First-principles data

| formula | symmetry | theory | result |
|---|---|---|---|
| trigonal Ge5Si2C | P3m1, No. 156 | SevenNet-0 (machine-learned potential) | lowest optical phonon at the zone centre (negative if imaginary) 49.10 cm⁻¹ |
| orthorhombic Ni4LaGe | Cmmm, No. 65 | DFT (r2SCAN) | volume 14.5 Å³ per atom |
| tetragonal ordered ZnS0.6Se0.4 | I-4m2, No. 119 | DFT (r2SCAN) | lattice constant a 3.891 Å; lattice constant c 27.46 Å; density 4.641 g/cm³; mean distance to the nearest neighbour 2.373 Å |
| hexagonal Ca3BSbO3 | P6_3/mmc, No. 194 | r2SCAN+D4 | calculated smallest direct gap 2.838 eV |